Simulation summary

r2SCAN run on hexagonal niobium disilicide (NbSi2) in P6222, no. 180, Na_Nb center finished: Bader charge of Na = 0.76 e, magnetic moment of Na = 0 μB, relaxation volume = 5.1 Å³, shortest Na-Si distance = 2.64 Å, shortest Na-Nb distance = 3.26 Å
HISS run on nitrogen vacancy near the Al2SiO5/GaN(0001) interface, 4.1 Å into GaN from interface 1, Ga-face GaN (0001) / Al2SiO5, 4-fold Ga coordination (remark: one site in one model; the same calculation in HSE06 missed its lab check) finished: transition level above valence band of GaN (+3/+1) = 0.83 eV, transition level above valence band of GaN (+1/0) = 3.49 eV, transition level above valence band of GaN (0/-1) = 3.57 eV
r2SCAN+rVV10 run on initially bare Ge(100), with buckled dimers (p(2×2)), after adsorbing 12.5 N per nm², 1.28 nm² cell (remark: a rebuilt layer, which a real surface needn't reach; from a provisional projection) finished: mean N-Ge ICOHP (added N bonded to 3 Ge, with at least one of those over 0.6 Å above it) = -6.91 eV, mean N-Ge bond order ICOBI (added N bonded to 3 Ge, with at least one of those over 0.6 Å above it) = 0.86
ωB97M-V/C-PCM//B3LYP-D4 run on the aqueous cleavage of the Mo-O bond of MoO2(OH)-OMoO2OH (a cluster model of MoO3) by OH⁻, no further explicit waters, etchant at 1 mol/L, hydrolysis (remark: this method missed its lab check; includes the metal's uptake of water; the metal may hold too few waters; with so few waters the separated reactants lie too high, so the etchant seems too reactive; forms with a further bridge, which can be much lower, were left out) finished: Gibbs energy of the reactant complex relative to the separated reactants (25 °C) = -184.0 kJ/mol, Gibbs energy of the transition state relative to the separated reactants (Mo-O breaks, 25 °C) = -173.9 kJ/mol, Gibbs energy of the product complex relative to the separated reactants (25 °C) = -157.4 kJ/mol
harmonic transition-state theory on RPBE//rev-vdW-DF2 run on the reaction SiI3N(CH3)2* → SiI2N(CH3)2* + I* on Sc/Si-terminated ScSi(010) (axes c < a < b) (remark: it probably has a faster way to split; no saddle, as the path falls straight to the products; a reactant or product has no intact minimum) finished: log10 of the backward rate constant in s⁻¹ (300 °C, per site at unit coverages) = -15.6
PBEsol on r2SCAN geometries run on InGaAs2, As primary knock-on atom (PKA), CuAu-ordered ZB, first shell 2 Ga and 2 In, 144 atoms per supercell, 0 K, recoil direction roughly 3° from [1-11], 5° off the closest bond, b = 0.2 Å from the Ga atom 2.5 Å downstream, single run, E_R = 9.95 eV (remark: not checked against measurements) finished: energy stored in the relaxed damage = 3.92 eV
PBEsol run on Ru(0001), with a quarter layer of O in hcp hollows (2×2), band of the skeletal bend at W bonded to five F and O (mixed with the Ru-F stretch of F bonded to Ru and W; one mode per cell) at the reacting site after the step WF6 → WF5* + F*, supercell cross-section 1.0 nm² (remark: not checked against measurements; the product may have lower forms) finished: infrared intensity (per cell, field normal to the surface) = 0.0 km/mol
RPBE run on diffusion of the pair of substitutional Cl and a vacancy on Ru sites along the Σ5 (310)[001] symmetric tilt grain boundary in CsCl-type RuAl (remark: not checked against measurements) finished: segregation energy from the same defect in bulk RuAl (negative if bound) = -2.32 eV
HSE06 ΔSCF on r2SCAN+rVV10 geometries run on hydroxylated α-cristobalite SiO2(101) (single silanols, 4.9 OH/nm²), In atom (in C4H10InO3; bonded to O and C, and to 2 O of the surface) of the adsorbed product of the step O-InEt2* + O3 → O-InEt(OOOEt)* (earlier: InEt3 binds at O-H and loses Et as C2H6), adsorbed at an areal density of 0.61/nm² (remark: its lab check passed, but had no case like this; its calibration, in a metal, may not carry over; the product may have lower forms) finished: core-level In 3d5/2 binding energy (from the vacuum level of the adsorbate-free surface, calibrated to one measured line) = 450.99 eV
r2SCAN-D4//ωB97X-D3(BJ) run on protolytic elimination of CH4 from B(CH3)3 + N2H4 to form B(CH3)2(NHNH2) in the gas phase (remark: the same calculation in ωB97M-V missed its lab check on activation energies) finished: activation enthalpy at 298 K (from separated reactants, singlet path) = 67.8 kJ/mol
r2SCAN on HSE06 geometries run on gallium(III) nitride (GaN), Rh_i center, charge 0, spin 1/2, about C1 symmetry, nucleus: Ga with 4 N at 1.91 to 2.04 Å and 1 Rh at 2.50 Å, 2.5 Å from the atom with the most spin finished: quadrupole coupling eQVzz/h of ⁶⁹Ga = -19.8 MHz, net spin on the atom (in its Voronoi cell) = 0.004 electrons
r2SCAN run on BAs (F-43m) with Sn on 6.25% of the B sites (2.3×10²¹ cm⁻³), periodic array of neutral dopants, at the undoped r2SCAN lattice, no spin-orbit coupling (remark: the same calculation in HSE06 missed its lab check) finished: optical effective mass of the electrons = 0.413 m_e, unscreened plasma energy = 2.76 eV